formula  symmetry  case  theory  remark  formation energy [eV]
Al3In5P7As  #160  neutral In vacancy (site 2 of 5), 64-atom cell, from the pure elements  PET-OMat-S (machine-learned potential)  -  3.96
InIrO4  #13  neutral In on the Ir site, 24-atom cell, from the pure elements  PBEsol  -  -1.50
Pd3Sc2Mg  #123  neutral Pd vacancy (next to 6 Pd and 8 Sc), 24-atom cell, from the pure elements  optB86b-vdW  doubtful: it includes the strain energy of another functional's geometry  2.28
NiCo3Si2  #31  neutral Si vacancy (next to 8 Co and 2 Ni), 24-atom cell, from the pure elements  PET-OMat-S (machine-learned potential)  -  3.12
GaCr3Mg2S8  #166  neutral Cr on the Mg site, 28-atom cell, from the pure elements  PBEsol  not the ground state  2.32
Zn2Cu2Ca3Sb4  #164  neutral Cu vacancy, 44-atom cell, from the pure elements  HSE06  doubtful: it includes the strain energy of another functional's geometry  0.50
Ta8W  I4/mmm  neutral Ta vacancy (14-fold site), 27-atom cell, W-rich  PBEsol  -  3.87
MnCuIn2S4  #121  neutral S vacancy, 32-atom cell, from the pure elements  PET-OMat-S (machine-learned potential)  -  1.09
Al11PdLa  #2  neutral O interstitial, 26-atom cell, from the pure elements  OFR2  doubtful: it includes the strain energy of another functional's geometry  -3.94
Bi2Sb4Se3Te6  #156  neutral Bi vacancy (next to 3 Se and 3 Te), 45-atom cell, from the pure elements  HSE06+D3(BJ)  doubtful: it includes the strain energy of another functional's geometry  2.97
Ru2Si  C2/m  neutral Ru vacancy (12-fold site), 36-atom cell, Si-rich  PET-OMat-S (machine-learned potential)  -  1.92
Hf2Pd2Cu2InGa  P-4m2  neutral In-on-Ga antisite, 32-atom cell, from the pure elements  r²SCAN+SOC  doubtful: it includes the strain energy of another functional's geometry  0.15
2H-SnS2  P-3m1  neutral H interstitial, 27-atom cell, S-rich  rev-vdW-DF2  -  0.73
SnZrBa2O6  #123  neutral Ba vacancy, 30-atom cell, from the pure elements  r²SCAN  -  9.89
Ni5Pt3GeSi3  #6  neutral Si vacancy (next to 6 Ni and 3 Pt), 24-atom cell, from the pure elements  PBEsol  -  2.38
InGa4Al2As7  R3m  neutral Ga vacancy (site 3 of 4), 42-atom cell, from the pure elements  MS-PBEl  doubtful: it includes the strain energy of another functional's geometry  3.38
In3Mg2  #166  neutral In vacancy (next to 6 In and 6 Mg), 35-atom cell, In-rich  LDA  doubtful: it includes the strain energy of another functional's geometry  0.94
Al3GaIn2Sb6  #115  neutral F interstitial, 24-atom cell, from the pure elements  WC  doubtful: it includes the strain energy of another functional's geometry  -3.01
AlInSb2  #160  neutral In on the Al site (site 1 of 2), 32-atom cell, from the pure elements  vdW-DF2  doubtful: it includes the strain energy of another functional's geometry  0.89
Zn3PtLa4  #123  neutral La on the Zn site (14-fold site), 32-atom cell, from the pure elements  rev-vdW-DF2  doubtful: it includes the strain energy of another functional's geometry  1.56
Ge2Si5C5Sn2  R3m  neutral Cu interstitial, 42-atom cell, from the pure elements  BEEF-vdW  doubtful: it includes the strain energy of another functional's geometry  1.59
YMg6Ca  #187  neutral Y on the Mg site (site 1 of 2), 48-atom cell, from the pure elements  r²SCAN+SOC  doubtful: it includes the strain energy of another functional's geometry  0.34
Ca2Ir2InSn3  Cm  neutral Ca vacancy (next to 3 In, 3 Ir and 7 Sn), 32-atom cell, from the pure elements  r²SCAN  -  2.83
RhHgF6  #148  neutral interstitial Rh, 32-atom cell, from the pure elements  PBEsol  -  0.04